Calculated properties

CoIBr [P3m1], double counting: following, kelvin: 600 / PBEsol+DMFT at 600 K / magnetic ions' share of the states at the poorer edge of that gap 46 %
Cu3Co4MnO12 [No. 204] / r²SCAN / volume 8.7 Å³ per atom
Sr3Cu2O4I2 [No. 139] / r²SCAN+rVV10 / formation energy -2.00 eV per atom
K3CoS3 [No. 12] / GGA-PBE / density 2.27 g/cm³ / energy above competing phases 25 meV/atom / cohesive energy 3.26 eV/atom
Sc2Zr3Ge3B [No. 193] / r²SCAN / density 6.08 g/cm³ / energy above competing phases 33 meV/atom / cohesive energy 5.68 eV/atom / states at Fermi level 0.54 per eV per atom
Ti7F27 [No. 5] / r²SCAN+U (remark: the magnetic order is undecided) / magnetic moment 0.03 μB per atom
HfGeBr6 [No. 148] / r²SCAN+rVV10, harmonic / lowest optical phonon at Γ (negative if imaginary) by r2SCAN -16 cm⁻¹ / highest phonon at Γ without the LO shift by r2SCAN 208 cm⁻¹ / lowest phonon among the waves that double the cell (negative if imaginary) by r2SCAN -21 cm⁻¹ / most imaginary phonon (negative, or 0 if there is none) by r2SCAN -21 cm⁻¹ / top of the phonon spectrum by r2SCAN 222 cm⁻¹
Mn3NiZnB4 [No. 44] / r²SCAN / bulk modulus 192 GPa
PbCrF4 [No. 127] / r²SCAN+U (remark: the magnetic order is undecided) / magnetic moment 0.67 μB per atom
DyAuAl [No. 62] / r²SCAN / volume 20.6 Å³ per atom
La(CN2)Cl [No. 11] / GGA-PBE / magnetic moment 0.00 μB per atom
spinel Mn2CrO4 [No. 227] / r²SCAN / magnetic moment 0.00 μB per atom; vs measured: Mn2CrO4 (spinel): saturation moment per atom 0.154 μB
TiVO4 [No. 65] / r²SCAN+rVV10 / volume 10.0 Å³ per atom
NiCrO3 [No. 2] / r²SCAN+U / formation energy -1.71 eV per atom
CaCO3 [R32] / HSE / computed least direct gap 7.35 eV / density 2.65 g/cm³ / energy above competing phases 21 meV/atom; vs measured: CaCO3 (calcite, R-3c): density 2.712 g/cm³ (298 K)
PdAuZn2 [I4/mmm] / GGA-PBE / volume 15.3 Å³ per atom
GdAlWO6 [P-31c] / HSE / computed band gap 4.65 eV
CrTcO4 [P21/c] / r²SCAN+U / formation energy -1.98 eV per atom
Be2AlF7 [No. 148] / DD-r²SCANH / excess of the least direct gap over the band gap by DD-r2SCANH 0.19 eV
La2Cd7In2Bi9 [Cm], no spin / r²SCAN / formation energy -0.23 eV per atom
YPS [No. 11] / r²SCAN / magnetic moment 0.00 μB per atom
BaSrMn2O6 [P-6m2] / r²SCAN+U / computed band gap 2.74 eV
Na3Ge [P63/mmc] / GGA-PBE / formation energy -0.01 eV per atom
PbBrCl [No. 189] / G0W0 from r²SCAN (with r²SCAN's spin-orbit coupling added) / computed least direct gap by G0W0 with spin-orbit coupling 3.60 eV / computed excess of the least direct gap over the band gap by G0W0 with spin-orbit coupling 0.00 eV